Computed values

Compound; System; Method; Remark; log10 of the forward rate constant from the adsorbed state (s⁻¹) at 250 °C
amorphous SiO₂ surface with an OH density of 4.1 nm⁻²; "reaction O-H* + Ru(acac)2(CO)2 → O-Ru(acac)(CO)2* + Hacac (Ru(acac)2(CO)2 = bis(acetylacetonato)dicarbonylruthenium) at a full inhibitor layer of bis(dimethylamino)dimethylsilane (bound by SiMe2(NMe2)2 + H* → SiC4H12N* + C2H7N; 2.1 per nm²), at a gas pressure of 10 Pa, in a 1.45 nm² simulation cell"; transition-state theory on ωB97M-V//r2SCAN+rVV10; "not checked against measurements; a structure isn't fully relaxed; from a constrained structure, not a true saddle; one patch of a glass that a learned potential made; the slab has a lower form; the top may be a constrained point on the way into the layer; with estimated vibrations"; -8.7